crystal	case	theory	remark	result
rock salt Al0.67Sc0.33N with Hf on 12.5% of the cation sites and compensating vacancies on 4.17% of the cation sites	stress-free, one quasi-random Al24Sc16Hf6N48 cell	r2SCAN+rVV10	-	ECN of N 5.5; mean interatomic distance from N to its bonded neighbors 2.122 Å
aqueous half-reaction [VO(OH)2(H2O)2] + H2O + H⁺ + e⁻ ⇌ [V(OH)3(H2O)3]	-	LC-ωPBE-D3(BJ)/SMD//B3LYP-D4 with no outer waters	the same calculation in ωB97M-V/SMD missed its lab check; the method's mean absolute error on like measurements is 0.44 V	standard reduction potential vs. SHE 0.18 V